Q: What does r2SCAN meta-GGA give for the S$_\text{P}$-Cd$_\text{Ga}$ associate in zinc-blende GaP (F$\bar{4}$3m) (charge 0, atom: P with 3 Ga at 2.32 to 2.33 Å and 1 Cd at 2.48 Å, 2.5 Å from the defect)?
A: The ground-state q$_{Bader}$(P) is -0.80 e and the Δq$_{Bader}$(P) relative to the pristine bulk is 0.00 e.